Calculated properties

GdRh$_2$Si$_2$ in #139 by r2SCAN+rVV10 => spin moment of Gd 7.14 μB
zircon-type gadolinium vanadate by vdW-DF3-opt2 => spin moment of Gd 6.82 μB